a learned potential (on structures that it relaxed and DFT didn't) gives Ca2V3O8 (C2/m) (ion: H, by: interstitial, directions: 3) a MLIP hydrogen interstitial migration energy for three-dimensional diffusion of 0.921 eV.